| formula | symmetry | method | wavenumber of the lowest-lying optical phonon at the Brillouin zone centre (negative if imaginary) [cm-1] |
|---|---|---|---|
| Al2As2GaSb | No. 6 | DFT (PBEsol) | 42.80 |